DFT results

We ran LDA on ilmenite-type cadmium metastannate (uniaxial strain ∥ [0001]: +3%, transverse dimensions constant) and found that its strain energy E_s is 5.845 meV/atom and its σ_uniaxial (tensile > 0) is 5.316 GPa.
When monoclinic Fe₂SrSiO₆ in C2, monoclinic is calculated with r2SCAN, the max. atomic spin moment m_s is 4.120 μ_B.
When hexagonal Mn₂SbAs in P6̄m2, hexagonal is calculated with PBEsol, the density of states within about 0.2 eV of the Fermi energy is 0.652 states/eV per atom, the ⟨v_F⟩ is 3.151 10⁵ m/s, the spin polarisation in the vicinity of the Fermi level is -23.75 % and the max. atomic spin moment m_s is 2.684 μ_B.
We ran PET-OMAD-S (machine-learned potential) on orthorhombic Al₄P₃As in Amm2, orthorhombic and found that its volume is 21.0 Å^3/atom.